Calculated properties

- alpha-Al2O3 (R-3c), Mg on Al's site next to Si on Al's site, charge -1, spin 1/2, about C1 symmetry, nucleus: O with 1 Si at 1.74 Å and 3 Al at 1.87 to 2.12 Å, 1.74 Å from the atom with the most spin: PBEsol on HSE06 geometries (remark: this charge is never the stable one) isotropic part of the ¹⁷O hyperfine tensor -114 MHz, A_dip(¹⁷O) (A∥ = A_iso + 2A_dip) -7.50 MHz, ¹⁷O quadrupole coupling constant -2.93 MHz, N↑ − N↓ in the atom's Voronoi cell 0.055 electrons
- Si2 W1 (I4/mmm), F interstitial, another low site, F next to 1 Si and 2 W, 1.04 Å from the nearest ideal Si site: RPBE on rescaled r²SCAN geometries (remark: not checked against measurements) energy relative to the most stable r2SCAN site (F with 1 Si and 1 W neighbors) excluding zero-point energy 0.00 eV
- clean Si0.75Ge0.25(001)-2×1, band of the Si-P stretch of PH2 bonded to Si (mixed with the motion of the slab's own bonds; one mode per cell) at the reacting site after the step PH3(g) → PH2* + H* (at the two atoms of one dimer (bare Si and bare Si)), 2.4 nm² cell: GGA-PBEsol (remark: not checked against measurements; the product may have lower forms) infrared band strength per cell for out-of-plane polarisation 2.3 km/mol
- Si(100)-(2×1), with one H on each dimer atom, one impact of a neutral 25 eV Ne atom, incident along the normal, on a line that passes 1.92 Å from Si 1.2 Å below the top and 0.14 Å from Si 2.5 Å below the top, slab at 0 K: r²SCAN molecular dynamics (remark: not checked against measurements; the slab is thin for this impact; one trajectory, not a mean) final kinetic energy of the scattered Ne atom 1.57 eV, retained energy fraction of reflected Ne 6.3 %, outgoing angle of the reflected neon atom with respect to the surface normal 35 degrees, scattering angle θ of reflected neon (from the direction of incidence) 145 degrees
- CH3CH2OH adsorbed on Ir(111) precovered with 2.9 PF3 per nm², 1.03 nm² cell: rev-vdW-DF2 (remark: this method missed its lab check on clean surfaces) binding energy to the surface (negative if bound) -0.84 eV, change in adsorption energy relative to the clean surface (positive = weaker binding) -0.06 eV
- N1 Nb1 (P-6m2), nickel impurity atoms dissolved, rich limits set by the pure elements or spontaneous vacancies, ignoring other compounds: r²SCAN (remark: this method missed its lab check) equilibrium activation energy for diffusion by the Nb vacancy mechanism, relative to its most stable site (Nb-rich limit) 5.52 eV, Q (V_N mechanism, equilibrium, Nb-rich, from the most stable site) 5.16 eV, Q (V_Nb mechanism, equilibrium, N-rich, from the most stable site) 2.86 eV, equilibrium activation energy for diffusion by the N vacancy mechanism, relative to its most stable site (N-rich limit) 13.14 eV
- solid Al3(C5Me5)3H6, molecular crystal, space group Pna21, 4 formula units per primitive cell: rev-vdW-DF2 calculated density 1.109 g/cm3, shortest cell axis length 10.227 angstrom, second-smallest lattice parameter, median(a, b, c) 15.069 angstrom, maximum lattice parameter, max(a, b, c) 19.150 angstrom
- Ir1 Si1 (Pnma), La diffusion by exchange with a vacancy, on Si's site, paired with a vacancy of Si, axes b < a < c: r²SCAN (remark: not checked against measurements; may not be converged with the cell's size; the host rearranges differently round the pair and the lone vacancy; in the lowest pair an atom of Ir has filled the Si vacancy and left its own site empty) solute–vacancy binding energy (positive = attractive) 2.70 eV
- α-cristobalite SiO2(101) with 4.9 Q³ silanols/nm², Y atom (bonded to 15 C, and to O of the surface) of intact adsorbed Y(EtCp)3, coverage 0.61 per nm²: HSE06 ΔSCF on r²SCAN+rVV10 geometries (remark: its lab check passed, but had no case like this; its calibration, in a metal, may not carry over; less sure for a transition metal in a compound) Y 3d5/2 core-level binding energy (CLBE, from the surface's pre-adsorption vacuum level, aligned to one measured peak) 162.09 eV
- P substituting for Al at the Σ7 (321)[-111] symmetric tilt grain boundary in CsCl-type RuAl, 1.0 solute atoms per nm²: r²SCAN (remark: not checked against measurements) segregation energy relative to the equivalent site in bulk RuAl (negative if bound), most stable site -0.58 eV
- monoclinic HfO2 (P2_1/c), H interstitial complexed with an O vacancy, on the O site with 3 Hf neighbours at a mean 2.08 Å, net spin 0 μB at charge +3 and 1 μB at charge +2: HSE (remark: one charge is never the lowest (negative U); the pair isn't bound at some charges) ΔQ (+3/+2) 3.69 amu^½ Å, ΔR_max between charge states +3 and +2 0.23 angstrom
- H_i in a-In-Ti-O (In:Ti = 5:1), 155-atom sample no. 5: r²SCAN (remark: a learned potential made the glass; not checked against measurements) E_mean over all O sites − E_min (lowest found), charge state +1 0.95 eV, root-mean-square deviation of the site energy from its mean over all O sites, q = +1 0.35 eV